{"compound": "gaseous SeH(NHtBu)", "system": "name: (tert-butylamido)hydridoselenium", "method": "ωB97M-V without VV10//ωB97X-D3(BJ)", "dipole moment [D]": 1.64}